Calculated properties

We ran r²SCAN+rVV10 on the reaction O-Ta(NMe2)4* → O-TaH(NMe2)3* + MeN=CH2 (β-hydride elimination; following O-H* + Ta(NMe2)5 → O-Ta(NMe2)4* + HNMe2; the grafted Ta is bonded to one O of the surface) on (101)-oriented alpha-cristobalite SiO2 with a silanol number of 4.9 OH/nm2 (all single silanols) (1.63 nm² cell) (remark: the saddle may be that of another motion; charges from the smooth valence density) and found that its AIM charge of the reacting Ta atom in the transition structure is 2.57 e, its AIM charge of the reacting C atom in the transition structure is 0.69 e, its AIM charge of the reacting N atom in the transition structure is -1.33 e and its AIM charge of the reacting H atom in the transition structure is -0.45 e.